Simulation summary

Formula & Space group & Theory & Theoretical bandgap [eV] \\
\hline
Li$_{5}$SbS$_{4}$ & Immm & HSE06 & 1.9 \\